amorphous InGaZnO4 generated with a cooling rate of 3 K/ps, Zn atom (bonded to 4 O; to 5 O without the defect; 2.46 Å from the defect) at an O vacancy holding two H (charge 0; as two H on metals; the missing O was bonded to 1 In, 1 Ga and 2 Zn; nearest metals Ga at 1.9 Å, Zn at 2.2 Å, In at 2.4 Å, Zn at 2.5 Å and Ga at 3.5 Å); LAK on r2SCAN geometries (remark: such values missed their lab check; a learned potential made the glass); electric quadrupole interaction constant C_Q(⁶⁷Zn) -36.4 MHz
(0001) surface of α-quartz (SiO2) with 9.7 geminal silanol groups per nm², C atom (in C3H10N, which has no bond to the surface; bonded to 2 H, N and C) of reacted HNEtMe (turned into C3H10N (with H from the slab, with no bond to the surface)), adsorbed at a surface density of 0.70 × 10¹⁴ per cm²; r2SCAN+rVV10 (remark: other products may be lower); interatomic distance between bonded C and H atoms 1.09 Å; interatomic distance between bonded C and N atoms 1.48 Å; C–C bond length 1.52 Å; perpendicular height above the outermost heavy atom of the adsorbate-free substrate 2.9 Å
oxidation of the Si–H bond in the SiGe cluster model SiH(GeH3)2–H by H2O2 in aqueous solution, 3 additional explicit water molecules, 1 M etchant, stepwise oxidation; ωB97M-V/SMD//B3LYP-D4 (remark: this method missed its lab check; in ωB97M-V/SMD it lies below a neighboring minimum, so is no barrier from that side); free energy of activation from the separated reactants to the first transition state at 25 °C (Si–O bond formation with 2 hydrogen transfers) 101.9 kJ mol⁻¹
gaseous FeF(CO)4, name: tetracarbonylfluoroiron; ωB97X-D3(BJ); max. bond angle C-Fe-F 161 deg
cubic C (Fd-3m), substitutional Cl atom, charge -2, spin 1/2, about Cs symmetry, nucleus: C with 4 C at 1.48 to 1.56 Å, 1.48 Å from the atom with the most spin, mean of 2 alike; r2SCAN on HSE06 geometries; ∫(ρ↑ − ρ↓) dV over the atom's Voronoi cell -0.005 electrons
reaction Mo(N(CH3)2)2* + H* → Mo(N(CH3)2)* + HN(CH3)2* on Si-terminated Mo5Si3(110); r2SCAN+rVV10//rev-vdW-DF2 (remark: this method puts whole depositions too far uphill); energy change of the surface reaction, each species adsorbed on its own 0.32 eV
wurtzite AlN, Ge substituting for Al, defect charge of +1; HSE06; Ge–N distance to the 4 nearest N neighbors 1.88 Å; k_stretch(Ge–N) for the 4 nearest N atoms 12.6 eV/Å²
COOH* on Ru(0001) with C5H5 preadsorbed at 1.9 nm⁻², A = 1.59 nm²; rev-vdW-DF2 (remark: this method missed its lab check on clean surfaces); E_form (ref. H2O(g), CH4(g), H2(g)) 0.92 eV
interstitial O2 in amorphous InGaZnO_x (In:Ga:Zn = 2:1:2), at a site next to a void, relaxing in charge state 0 to triplet O2 with one O–Zn bond of 2.36 Å and the other O not bonded to any metal; HSE06 (remark: a learned potential made the glass; not checked against measurements, and a related check on crystals missed; one site in one model); transition level ε(-2/0) measured down from the CBM 0.28 eV; transition level ε(-1/0) measured down from the CBM 0.37 eV; transition level ε(-2/-1) measured down from the CBM 0.18 eV
cubic In2O3, Sr substituting for In, In position of site symmetry S6, defect charge -1, defect density 1E20/cm³, electron-phonon scattering not included; HSE06 (partly with r2SCAN force constants) + T-matrix and Boltzmann transport (remark: the same calculation in r2SCAN missed its lab check on dopants that give free carriers; the defect's scattering is probably a little low); lattice thermal conductivity at room temperature with a boundary scattering length of 20 nm 3.60 W m-1 K-1; lattice thermal conductivity at room temperature with a boundary scattering length of 100 nm 5.77 W m-1 K-1; lattice thermal conductivity at room temperature with a boundary scattering length of 1000 nm 9.49 W m-1 K-1
TiAl3 (I4/mmm), Si migration by the vacancy mechanism, on Al's site, paired with a vacancy of Al; r²SCAN (remark: not checked against measurements; an upper bound; activation energies built on it missed their lab check); migration energy in the (001) plane 1.11 eV; upper-bound activation energy for migration in three dimensions 1.33 eV; highest saddle-point energy for solute jumps, relative to the most stable solute–vacancy pair 1.06 eV
the gas-phase dissociative electron attachment e⁻ + SiCl4(NHMe2) → SiCl4⁻ + HNMe2; ωB97M-V//ωB97X-D3(BJ) (remark: not checked against measurements); thermodynamic energy threshold E_thr at 0 K -0.48 eV
wurtzite-type AlN containing Zr at 6.25% of cation sites and charge-balancing cation vacancies at 2.08% of cation sites, (0001) film, equibiaxial strain +1%, one SQS realization, cell contents Al44Zr3N48; r²SCAN (remark: not checked against measurements); low-frequency dielectric constant for E ⊥ c, clamped cell 8.53; clamped static relative permittivity along the c axis 11.85
bare Cu(111), F atom (in F3S, which has no bond to the surface; bonded to S; one of 3 alike) of reacted SF6 (split into F3S (with no bond to the surface) and 3 × F (on Cu)), coverage 1.14 per nm²; r2SCAN ΔSCF on r2SCAN+rVV10 geometries (remark: not checked against measurements; other products may be lower; a charge-transfer final state, so the main line may lie higher); F 1s binding energy shift relative to F bonded to S in gas-phase SF6 (work function of the adsorbate-free surface added) -2.50 eV; final-state relaxation contribution to the F 1s chemical shift from fluorine bonded to sulfur in the free SF6 molecule, vacuum-referenced by adding the adsorbate-free surface's work function -3.13 eV
gaseous PO(OH)⁻, doublet, anion of: hydroxooxophosphorus; ωB97X-D3(BJ); minimum center–ligand bond length r(P–O) 1.531 Å; longest P–O distance from the central atom to a ligand 1.722 Å; O–P–O angle 104 deg
the reaction Al(N(CH3)3)* → Al* + N(CH3)3* on Al/Sc-terminated Al3Sc(111); harmonic transition-state theory on RPBE//rev-vdW-DF2; log10 of the forward rate constant in s⁻¹ at 200 °C 8.5; log10 of the forward rate constant in s⁻¹ at 300 °C 9.4; log10 of the forward rate constant in s⁻¹ at 400 °C 10.0; base-10 logarithm of the per-site reverse rate constant in s⁻¹ at 300 °C and unit coverages 11.0
a-Si3N4 surface bearing 4.3 NH2 groups and 4.3 NH groups per nm², reaction HexSH → C6H13S* + H* (by S-H scission, opening one of the surface's Si-N bonds; HexSH = hexanethiol), lateral cell area 1.16 nm², under 10 Pa of gas; transition-state theory on HSE06-D3(BJ)//r2SCAN+rVV10 (remark: r2SCAN+rVV10 missed its lab check on sticking probabilities; its edge-sharing tetrahedra may be unusually reactive; one patch of a glass that a learned potential made; the product can fall back, so it assumes a further step that takes 1 s; the slab has a lower form; with estimated vibrations); lg(r_net / s⁻¹) per site, competing pathways excluded, T = 150 °C -4.5; lg(r_net / s⁻¹) per site, competing pathways excluded, T = 250 °C -6.6; lg(r_net / s⁻¹) per site, competing pathways excluded, T = 350 °C -8.0; lg(r_net / s⁻¹) per site, competing pathways excluded, T = 450 °C -9.0
monoclinic HfO2, interstitial B atom, net spin moment: 1 μB for charge -2, 0 μB for charge -3, metastable defect configuration for charge -2; HISS (remark: one charge is never the lowest (negative U); the host also self-traps holes; such values missed their lab check); vertical emission energy for recombination of a valence band hole with the defect in charge state -3 4.24 eV; vertical valence-band-to-defect transition energy, initial charge -2 6.17 eV
gaseous H2O, name: water; ωB97X-D3(BJ); mode 1 harmonic frequency (3 modes sorted low to high) 1625 cm-1; mode 2 harmonic frequency (3 modes sorted low to high) 3846 cm-1; mode 3 harmonic frequency (3 modes sorted low to high) 3951 cm-1
CH3C* on tetragonal MoSi2(110) (Mo/Si termination); rev-vdW-DF2; d_min(C–Si), adsorbate C to surface Si 1.86 Å; d_min(C–Mo), adsorbate C to surface Mo 2.57 Å; length of the C–C bond in the adsorbed state 1.51 Å; C-H bond length of the adsorbed species 1.10 Å
Mo native oxide, modeled as a-MoO3 with 4.1 OH/nm², reaction O-H* + MoO2Cl2 → O-MoOCl2(OH)*, lateral cell area 1.46 nm², under 10 Pa of gas; transition-state theory on optB88-vdW//r2SCAN+rVV10 (remark: r2SCAN+rVV10 missed its lab check on sticking probabilities; an approximate top, which may be no true saddle; one patch of a glass that a learned potential made; with estimated vibrations); log10(k/s⁻¹) from the adsorbed state at 250 °C 7.8
wurtzite Al0.67Sc0.33N(0001) film sandwiched between two Al(111) electrodes under short-circuit boundary conditions, 16 cation layers thick, ordered alloy with zigzag minority-cation chains, fcc Al strained to match the film, abrupt interfaces, single domain, layers numbered from the interface the polarization points away from; r2SCAN+rVV10 (remark: not checked against measurements; an electrode reconstructed); Fermi-level density of states of cation layer 13 0.00019 per eV per cation; Fermi-level density of states of cation layer 14 0.0012 per eV per cation; Fermi-level density of states of cation layer 15 0.0083 per eV per cation; Fermi-level density of states of cation layer 16 0.068 per eV per cation
pristine Mo(110), Si atom (bonded to 2 N and 2 C) of intact adsorbed SiMe2(NMe2)2, adsorbed at a surface density of 0.89 × 10¹⁴ per cm²; PBEsol ΔSCF on r2SCAN+rVV10 geometries (remark: its lab check passed, but had no case like this; at best metastable, as a reacted form is lower; the hole is probably overscreened in this small cell); Fermi-referenced Si 2p3/2 XPS binding energy calibrated to a single measured peak 101.98 eV
TaI* on the N-terminated ε-TaN(10-11) surface; rev-vdW-DF2 (remark: this method missed its lab check); formation energy, ΔE_form, using solid Ta, HI gas and H2 gas as references -1.33 eV
Si-I, substitutional Mo atom, charge 0, spin 1, about Td symmetry, nucleus: Si with 4 Si at 2.35 to 2.36 Å, 3.89 Å from the atom with the most spin, mean of 12 alike; HSE06; ∫(ρ↑ − ρ↓) dV over the atom's Voronoi cell 0.013 electrons; s-orbital spin population in the atom's PAW sphere 0.003 electrons; l = 1 component of the spin population in the atom's PAW sphere 0.005 electrons
Si(OSiH3)(OH)2–CH3 + HF (aqueous Si–C cleavage, low-k organosilicate cluster model), 3 added explicit waters, c(etchant) = 1 mol/L, associative path instead of the lowest path located; r2SCAN-D4/SMD//B3LYP-D4 (remark: this method missed its lab check); effective activation Gibbs energy at 25 °C (maximum rise above the lowest preceding minimum, reactants included) 147.6 kJ mol⁻¹
tetragonal Ti2N (P4_2/mnm), Ag diffusion via vacancies, substitutional on the Ti site, paired with a Ti vacancy, chemical potentials limited by the elemental phases or spontaneous vacancy formation, competing compounds neglected; RPBE on r2SCAN geometries (remark: the same calculation in r2SCAN missed its lab check; diffusion in real samples may be far faster); Q with thermal equilibrium vacancies (Ti-rich limit) 5.05 eV; Q with thermal equilibrium vacancies (N-rich limit) 3.28 eV
antipolar orthorhombic (Pbca) ZrO2 with Ce on 12.5% of the cation sites, with the dopants clustered on neighbouring sites, stress-free, Zr28Ce4O64 cell; r2SCAN+rVV10; volume per cation 34.58 Å3
zinc-blende AlP (F-43m), W on Al's site; r2SCAN with HSE06 band edges; ZPL position for hole capture by a center of charge 0 1.78 eV; lattice reorganization energy λ (h⁺ capture, initial q = 0) 0.21 eV; mean phonon energy ħω for hole capture at q = 0 43 meV; lower bound on the electron–phonon coupling strength (Huang–Rhys S) for hole capture at defect charge 0 4.9; classical barrier height Eb for nonradiative h⁺ capture at q = 0 2.94 eV; emission bandwidth at room temperature for hole capture by a center of charge 0 0.27 eV
WOF4 + SiH4 → WO(SiH3)F3 + HF (silylation, gas phase); ωB97M-V//ωB97X-D3(BJ) (remark: not checked against measurements); reaction enthalpy ΔHr (298 K) 126.6 kJ mol⁻¹; ΔG of reaction at 100 °C and 1 bar 119.0 kJ mol⁻¹; ΔG of reaction at 200 °C and 1 bar 116.8 kJ mol⁻¹; ΔG of reaction at 300 °C and 1 bar 114.4 kJ mol⁻¹; ΔG of reaction at 400 °C and 1 bar 111.9 kJ mol⁻¹
gas-phase ion-pair formation e⁻ + BH(OMe)2 → B(OMe)2⁺ + H⁻ + e⁻; B2GP-PLYP-D3(BJ)//ωB97X-D3(BJ) (remark: not checked against measurements); thermodynamic energy threshold E_thr at 0 K 9.90 eV
Lu6Ni2Ga (Immm), r2SCAN structure, axes a < b < c; HSE06; specific Sharvin conductance, (111) plane 0.217 ×10¹⁵ S/m²